First-principles data

ZnBe3Se4 (Pmn21), Li atom occupying a Be lattice site by the study of a defect (r2SCAN+rVV10, against HSE06's band edges, with one trapped carrier's self-interaction removed) -> defect formation enthalpy at mid-gap E_F under the growth conditions most favourable to the defect -0.34 eV
CsLa4Ta5W3O28 (P1) by r2SCAN -> net spin moment 0.00 μ_B/atom
Mg9Sb2Te6 (P-42m) by HSE06 -> calculated smallest direct band-gap energy E_g,dir 1.61 eV, calculated SOC-corrected band gap 1.39 eV
Cs2NaYBr6 (I4/m) by r2SCAN+U ΔSCF -> Ce³⁺ Stokes shift 0.10 eV
NaRh3Ga2 (P-3m1) by r2SCAN -> K_0 157 GPa
Y3SnN (P63/mmc) by HSE06 -> calculated band gap 0.00 eV
CsOCN (Ima2) by r2SCAN -> K_0 19 GPa
NaScSi2O6 (C2/c), B on Si's site by r2SCAN, against HSE06's band edges -> defect donor level below the conduction band edge 6.17 eV